Formula  Symmetry  System  Theory  Remark  Result
oxidation of the Si-Si linkage in Si(SiH3)(OH)2-SiH3 (a molecular model of silicon) in aqueous media with H2SO5 as the oxidant  -  3 further explicit waters, etchant at 1 mol/L, its parts already together, one-step oxidation  LC-ωPBE-D3(BJ)/SMD//B3LYP-D4  this method missed its lab check; the change with temperature is unreliable  log10 of the pseudo-first-order Eyring rate constant per bond in s⁻¹ at 80 °C and 1 mol/L preassociated etchant -3.9; log10 of the pseudo-first-order Eyring rate constant per bond in s⁻¹ at 130 °C and 1 mol/L preassociated etchant -3.0
clean Si0.5Ge0.5(100)-p(2×2) with buckled dimers  -  O atom (bonded to C) of intact adsorbed CO2, coverage 0.82 per nm²  r2SCAN ΔSCF on r2SCAN+rVV10 geometries  not checked against measurements; one random arrangement of the alloy  ΔBE_initial(O 1s) vs. O bonded to C in CO2(g) -1.95 eV
substitutionally Sb-doped MgZnO2 (Pmc21, 6.25% of Mg sites, 1.3×10²¹ cm⁻³)  -  ordered alloy, periodic array of neutral dopants, at the undoped r2SCAN lattice, site symmetry m, no spin-orbit coupling  HSE06 on r2SCAN geometries  not checked against measurements; another form is close in energy, and other methods may prefer it; the valence band edge is ill-defined  calculated lowest in-gap IB mean energy, E − E_VBM 0.06 eV; calculated impurity band bottom of the lowest in-gap band, above the VBM 0.01 eV; calculated EIB,top − E_VBM for the lowest in-gap impurity band 0.10 eV; occupancy of the lowest in-gap impurity band 100 %; fraction on Sb of the lowest impurity band in the gap 0.0 %; Sb neighbor projection of the lowest in-gap impurity band 21 %
tetragonal SrTiO3  #140  sodium–scandium complex (Na_Sr–Sc_Ti), charge -1, spin 1/2, about C1 symmetry, nucleus: Sc with 6 O at 2.03 to 2.09 Å, part of the defect, 4.32 Å from the atom with the most spin  DD-PBE0 on HSE06 geometries  this charge is never the stable one; some of the distortion may be the host's own  site spin magnetisation (Voronoi-cell integration) 0.000 electrons
non-crystalline In–Ga–Zn oxide with [In]:[Ga]:[Zn] = 5:1:3  -  O atom (bonded to 3 In and 1 Zn; 2.80 Å from the defect) at an O vacancy holding one H (charge -1; as H on metal; the missing O was bonded to 3 In and 1 Zn; nearest metals In at 2.0 Å, In at 2.0 Å, Zn at 2.3 Å, In at 2.5 Å and In at 3.7 Å)  HSE06 on r2SCAN geometries  such values missed their lab check; a learned potential made the glass; it may ionize in a larger cell; metals trap two of the electrons, and in HSE06 such forms are almost never as stable as charge +1  electric quadrupole coupling constant C_Q of the O-17 nucleus 3.12 MHz
antipolar orthorhombic (Pbca) HfO2 with Sc on 6.25% of the cation sites and compensating vacancies on 1.56% of the O sites  -  clamped to the polar phase's (001) plane at +2% biaxial strain, in its own lowest orientation, one quasi-random Hf30Sc2O63 cell  r2SCAN+rVV10  -  cell volume normalised by the number of cation sites 33.57 Å³; mean in-plane stress (tensile positive) 7.2 GPa
α-Al2O3(0001) (hydroxylated, bridging OH: 15.3 nm⁻²)  -  band of the O-H stretch of hydrogen-bonded OH bonded to two Al (the higher in wavenumber of 2 such; one mode per cell) at the reacting site before the step O-SiMe3* + Al2Me6 → O-Al2Me5* + SiMe4 (earlier: SiMe3(NMe2) binds at O-H and loses NMe2 as HNMe2), 1.4 nm² cell  GGA-PBEsol  such values missed their lab check in r2SCAN+rVV10  harmonic vibrational frequency 3674 cm⁻¹
amorphous InZnO_x (In/Zn = 1/2)  -  O atom (bonded to 1 In and 3 Zn; 3.49 Å from the defect) at interstitial H (charge +1; as a hydroxyl; nearest metals Zn at 2.3 Å, Zn at 2.5 Å, Zn at 2.5 Å, In at 2.6 Å and Zn at 2.7 Å)  HSE06 on r2SCAN geometries  such values missed their lab check; a learned potential made the glass  electric quadrupole coupling constant C_Q of the O-17 nucleus -2.32 MHz
C  Fd-3m  Si on C's site next to interstitial H, net spin 0 μB at charge +1 and 1 μB at charge 0, in a metastable form at charge +1  HISS  the pair isn't bound at some charges; such values missed their lab check  energy released on relaxing charge state +1 from the equilibrium geometry of charge state 0 to its own 0.70 eV; energy released on relaxing charge state 0 from the equilibrium geometry of charge state +1 to its own 2.52 eV
the reaction CHC(O)CHC(O)O* → CC(O)CHC(O)O* + H* on Pt(111)  -  -  harmonic transition-state theory on rev-vdW-DF2  this method missed its lab check on barriers  log10(kf/s⁻¹) at 200 °C 4.8; log10(kf/s⁻¹) at 300 °C 6.2; log10(kf/s⁻¹) at 400 °C 7.3; log10(k_rev/s⁻¹) at 300 °C, per site at unit coverages 5.2
Ir(100) with adsorbed CH3CCH  -  -  detailed balance with unit sticking on RPBE//rev-vdW-DF2  the same calculation in rev-vdW-DF2 missed its lab check on binding energies  log10 of the rate constant for desorption in s⁻¹ at 200 °C -10.8; log10 of the rate constant for desorption in s⁻¹ at 300 °C -5.8; log10 of the rate constant for desorption in s⁻¹ at 400 °C -2.4
InGaZnO4 (amorphous, quench rate = 3 K/ps)  -  O atom (bonded to 1 In, 1 Ga and 1 Zn; 2.93 Å from the defect) at an O vacancy holding one H (charge -1; as H on metal; the missing O was bonded to 2 In and 1 Zn; nearest metals In at 1.8 Å, In at 1.9 Å, Zn at 2.2 Å, Ga at 3.3 Å and Zn at 3.5 Å)  HSE06 on r2SCAN geometries  such values missed their lab check; a learned potential made the glass; it may ionize in a larger cell; metals trap two of the electrons, and in HSE06 such forms are almost never as stable as charge +1  electric quadrupole coupling constant C_Q of the O-17 nucleus 5.87 MHz
HfCp(NMe2)3 adsorbed on bare β-Mo2N(001)  -  coverage 0.69 per nm², intact  r2SCAN+rVV10  partly dissociated, with a bond stretched by over 18%; the surface is metastable, as it has a lower form  maximum change in C–C bond length upon adsorption 0.089 Å
β-Si3N4(0001) functionalized with 6.0 NH2 and 6.0 NH per square nanometer  -  reaction N-H* + As(NMe2)3 → N-As(NMe2)2* + HNMe2 (first ligand exchange), 1.50 nm² cell  RPBE//r2SCAN+rVV10  r2SCAN+rVV10 missed its lab check on barriers  activation energy from the adsorbed state 1.49 eV; TS energy relative to isolated reactants 2.00 eV; reverse barrier from the adsorbed products -0.02 eV
intermediate in the aqueous cleavage of the Ge-Ge bond of GeH(GeH3)2-GeH3 (a cluster model of germanium) by water (helped by H3PO4)  -  3 further explicit waters, etchant at 1 mol/L, direct path with no adduct; at this point: with the bond broken and a new group on the center  ωB97M-V/SMD//B3LYP-D4  -  IAO partial charge of the central Ge 0.52 e; leaving Ge atom charge (IAO) -0.32 e; Wiberg bond index of the newly formed Ge–O bond 0.57
zinc-blende InP  F-43m  Be on In's site next to P on In's site, charge +1, atom: P with 4 P at 2.24 to 2.26 Å, part of the defect  PBEsol ΔSCF on r2SCAN geometries  such values missed their lab check, which had only other elements; one k-point can split like atoms by about 0.3 eV  ΔEB(P 2p) relative to the perfect crystal 3.12 eV
Nb2O5 (amorphous)  -  reaction Nb-O + CH3OH → Nb-OCH3 + H-O of one molecule with one Nb-O bond, at one 1.8 Å bond picked for a low product, with the attacked Nb bonded to 5 O, and the leaving O to 2 Nb at an angle of 142° to the bond, at the transition state  r2SCAN+rVV10  a learned potential made the glass; other bonds change too; the attacked bond doesn't fully break  imaginary frequency (rest of the glass fixed) 1154 cm⁻¹; Nb(attacked)–O(leaving) distance 2.01 Å; Nb–O distance (attacked atom to the molecule's O) 2.24 Å; separation of the migrating hydrogen from the molecule-derived oxygen 1.23 Å; distance between the leaving-group oxygen and the transferring hydrogen 1.23 Å
single N atom on free-standing 1H-WS2 (monolayer), two S vacancies, one per face, at the shortest possible distance  -  where it lands  r2SCAN+rVV10  -  maximum guest harmonic frequency in the rigid-sheet approximation 711 cm⁻¹; ω_harm of the guest (2nd highest mode, fixed sheet) 702 cm⁻¹; guest harmonic frequency ω (mode 3 in descending order, sheet held stationary) 447 cm⁻¹
bare Cu(110)  -  ordered monolayer of the thiol C12H26S (R-SH → RS* + ½ H2, R = dodecyl), 4.46 molecules per nm², 2 per cell  r2SCAN+rVV10 on rev-vdW-DF2 geometries  not checked against measurements; without the metal adatoms that real thiolates bind; a thicker slab binds a little more weakly  SAM formation energy per molecule vs the unfunctionalized surface and gas-phase precursor (negative if exothermic) -2.68 eV
N diffusion along the coincidence interface of Ru(0001) with Si-terminated 3C-SiC(111)  -  matched at 4:3 surface cells, rotated by 30°, SiC strained by 1.4% and 1.4%  r²SCAN  this method missed its lab check; an idealized interface  diffusion activation energy along [2-1-10], including any defect formation 1.87 eV; diffusion activation energy along [01-10], including any defect formation 1.87 eV; activation energy in the easiest direction minus the bulk value 0.87 eV; lowest grain-boundary diffusion activation energy relative to bulk, including the segregation energy -1.06 eV
elementary step Al(hfac)* → Al* + hfac* on the Rh(100) surface  -  hfac: hexafluoroacetylacetonate  rev-vdW-DF2  a lower path, on which other bonds change too, may exist  Al–O distance in the transition state, breaking bond 3.49 Å; modulus of the imaginary harmonic frequency of the transition structure on a rigid slab 95 cm⁻¹; q_ads(TS), net Bader charge 0.02 e; ZPE correction to the forward barrier -0.02 eV
α-AlF3(01-12) at the hexacoordinated surface site  -  ligand transfer F* + CCl4 → Cl* + CFCl3, which hands Cl to a top Al atom (originally bonded to 6 F), 1.92 nm² cell  ωB97M-V//r2SCAN+rVV10  r2SCAN+rVV10 missed its lab check on barriers; a higher saddle may lie on the way; the barrier may be largely the molecule's release from another site; the saddle may be that of another motion  reverse barrier from the adsorbed products 0.79 eV
amorphous In-Ga-Zn oxide (In:Ga:Zn = 1:2:1)  -  Zn atom (bonded to 4 O at 1.94 to 2.09 Å), defect-free, quenched sample 5  r²SCAN  such values missed their lab check; a learned potential made the glass  C_Q(⁶⁷Zn) -18.4 MHz; EFG asymmetry parameter η 0.59
2H-MoS2  #194  silicon-on-molybdenum substitution  DD-RSH-CAM  -  (-1/-2) double acceptor level below the conduction band 0.60 eV
SiCH3 adsorbed on Ni-terminated δ-Ni2Si(100) (axes b < a < c) precovered with 13.4 Si per nm²  -  1.05 nm² cell  rev-vdW-DF2  -  adsorbate net charge from Bader charge analysis 0.25 e; ΔWF on adsorption -0.31 eV; top harmonic vibrational frequency of the adsorbed species 3024 cm⁻¹
gaseous BCl2(NEtMe)  -  name: dichloro(ethylmethylamino)borane  binary-encounter-Bethe (BEB) theory on G0W0 levels//ωB97X-D3(BJ)  not checked against measurements  70 eV total electron ionisation (EI) cross-section 19.4 Å²; 100 eV total electron ionisation (EI) cross-section 18.8 Å²; 200 eV total electron ionisation (EI) cross-section 14.7 Å²; 500 eV total electron ionisation (EI) cross-section 8.53 Å²; 1000 eV total electron ionisation (EI) cross-section 5.14 Å²
amorphous GaZnO_x (Ga/Zn = 1/5)  -  Zn atom (neighbours O at 2.00, 2.00, 2.03 and 2.08 Å; nearest metal Zn at 2.91 Å; 3.36 Å from the defect) at an O vacancy holding one H (charge 0; as H on metal; the missing O was bonded to 2 Ga and 1 Zn; nearest metals Ga at 1.7 Å, Zn at 2.0 Å, Ga at 2.9 Å, Zn at 3.0 Å and Zn at 3.3 Å)  HSE06 on r2SCAN geometries  a learned potential made the glass; it may ionize in a larger cell; this form is never the stable one in HSE06  s-orbital spin population in the atom's PAW sphere 0.012 electrons; p-orbital spin population in the atom's PAW sphere 0.010 electrons; d spin density integrated over the atom's PAW sphere 0.009 electrons
non-crystalline In–Ga–Zn oxide with [In]:[Ga]:[Zn] = 3:1:1  -  O atom (bonded to 3 In and 1 Zn; to 3 In without the defect; 3.00 Å from the defect) at an O vacancy (charge +2; the missing O was bonded to 3 In and 1 Zn; nearest metals In at 2.5 Å, In at 2.6 Å, Zn at 2.7 Å, In at 2.9 Å and In at 3.4 Å)  LAK on r2SCAN geometries  such values missed their lab check; a learned potential made the glass  electric quadrupole coupling constant C_Q of the O-17 nucleus -4.46 MHz
GaN(10-10), with one NH2 on each top Ga and one H on each top N  -  reaction N-GaMe2* + N → N-GaMe(CH2)* + NH (hydrogen abstraction by a radical; following N-H* + GaMe3 → N-GaMe2* + CH4; the grafted Ga is bonded to one N and one NH2 of the surface), 0.99 nm² cell  HSE06-D3(BJ)//r2SCAN+rVV10  not checked against measurements; no other adsorption site was searched  adsorption energy prior to reaction (negative values indicate binding) -0.07 eV
the reaction Ni(dmap)2(g) + 3 Al(CH3)3(g) → NiAl(s) + 2 Al(dmap)(CH3)2(g) + 5 CH3(g)  -  dmap: 1-dimethylamino-2-propoxide  optB88-vdW//rev-vdW-DF2  this method missed its lab check, putting depositions too far uphill  ΔE_elec of reaction 3.54 eV; free energy change of the reaction at 200 °C, 1 bar of each gas 1.37 eV; free energy change of the reaction at 300 °C, 1 bar of each gas 1.00 eV; free energy change of the reaction at 400 °C, 1 bar of each gas 0.63 eV
diamond-cubic Ge  Fd-3m  Al on Ge's site next to Al on Ge's site, net spin 0 μB at charge 0 and 1 μB at charge -1  HISS  a lower electronic state was found; the pair isn't bound at some charges; the carrier changes its orbital on the way; such barriers missed their lab check, and real ones can be far lower  classical hole trapping barrier from configuration-coordinate potential energy curves, defect charge -1 before capture 0.02 eV
AbbA BccB → AbbA CaaC sliding transition in GaSe-type Ga2SSe bilayers with S faces at the interface (Se-Ga-Ga-S below, S-Ga-Ga-Se above)  -  sites lettered from the bottom, anions in capitals  r2SCAN+rVV10  not checked against measurements  a (fixed at the monolayer value) 3.664 Å; magnitude of the electrostatic potential step across a lone GaSe-type Ga2SSe layer on this lattice 0.216 V; change in the electrostatic potential offset (upper vacuum plateau minus lower) 7.2 mV; 2D ferroelectric polarization (half the magnitude of the out-of-plane dipole change per area on switching) 0.032 pC/m; interlayer BE 15.08 meV/Å²; energy barrier for interlayer sliding 15.24 meV per unit cell